Au1 V8 (I4/mmm, no. 139), biaxial ε∥ = -2%, (001) plane by PBEsol → softest optical mode frequency at q = 0 (negative if unstable) 128.2 cm-1
Au2 Ca1 Sn2 (P2₁/m, no. 11) by PBEsol → softest optical mode frequency at q = 0 (negative if unstable) 21.19 cm-1
Li2TiTeO6 (Fm-3m) by PBEsol → softest optical mode frequency at q = 0 (negative if unstable) -209.4 cm-1, average high-frequency dielectric constant 4.994, strong-absorption edge at α = 10 × 10⁴ cm⁻¹ 3.170 eV, spectral reflectance at 589 nm 17.67 %, refractive index n (λ = 589 nm) 2.450, optical constant k at λ = 589 nm 0.000
La1 O4 V1 (I4₁/a, no. 88) by PBEsol → softest optical mode frequency at q = 0 (negative if unstable) 104.2 cm-1
Cl4 Li1 Y1 (C2/m, no. 12), under uniaxial strain of +2% in the [010] direction by rVV10 → softest optical mode frequency at q = 0 (negative if unstable) 66.40 cm-1
Al1 Au1 S2 (P2/c, no. 13), under uniaxial strain of +0.75% in the [001] direction by PET-OMat-S+D3(BJ) (machine-learned potential) → softest optical mode frequency at q = 0 (negative if unstable) 44.44 cm-1
Al1 Ru2 Sc2 (Immm, no. 71), biaxial ε∥ = +0.8%, (001) plane by PBEsol → softest optical mode frequency at q = 0 (negative if unstable) 113.6 cm-1
Ge1 O8 Zr3 (P4̄3m, no. 215) by rigid-ion Morse (force field) → softest optical mode frequency at q = 0 (negative if unstable) -60.49 cm-1